{"compound": "SrLa2Ga2O7", "space_group": "I4/mmm, tetragonal", "method": "TASK", "computed E_g^dir − E_g (TASK) [eV]": 0.27}
{"compound": "LuHf2ON3", "space_group": "Cmcm, orthorhombic", "method": "TASK", "computed E_g^dir − E_g (TASK) [eV]": 0.33}
{"compound": "hafnium carbodiimide", "space_group": "Pbcn, orthorhombic", "method": "TASK", "computed E_g^dir − E_g (TASK) [eV]": 0.00}
{"compound": "ordered Ga0.5Al0.5Cl3", "space_group": "P-31m, trigonal", "method": "TASK", "computed E_g^dir − E_g (TASK) [eV]": 0.00}
{"compound": "Be2B2PN5", "space_group": "C2, monoclinic", "method": "TASK", "computed E_g^dir − E_g (TASK) [eV]": 0.33}
{"compound": "scheelite-type zirconium silicate", "method": "TASK", "computed E_g^dir − E_g (TASK) [eV]": 0.06}
{"compound": "LiAlC", "space_group": "Pnma, orthorhombic", "method": "TASK", "computed E_g^dir − E_g (TASK) [eV]": 0.00}